Simulation summary

tetragonal SnGe2 (space group I4_1/amd) was studied in DFT-LDA, where its volume equals 25.4 A^3/atom.

Within PET-OMat-S (machine-learned potential), orthorhombic V2Ni3PtSi6 (space group Fmm2) is found to have a volume of 14.2 A^3/atom.

triclinic LiMgRh2Zn2 (space group P1) was studied in DFT (PBEsol), where its volume equals 13.7 A^3/atom.

orthorhombic Ca2SnS4 (space group Pbam) was studied in hybrid DFT (HSE06), where its volume equals 22.8 A^3/atom.

Within DFT (PBEsol), rhombohedral Ta6Al7 (space group R-3m) is found to have a volume of 15.9 A^3/atom.

monoclinic CoPtAl2 (space group P2_1) was studied in r²SCAN+rVV10, where its volume equals 13.4 A^3/atom.

Within DFT (PBEsol), triclinic Sb4Te4Se3S (space group P1) is found to have a volume of 28.9 A^3/atom.

cubic ordered Mg0.75Cd0.25S (space group P-43m) was studied in PBEsol+D3(BJ), where its volume equals 22.9 A^3/atom.